Simulation summary

* Li2PtGa in F-43m, no. 216: r2SCAN CIELAB lightness L* 90, color coordinate a* -1, CIE 1976 b* coordinate 13, metric chroma C*_ab 13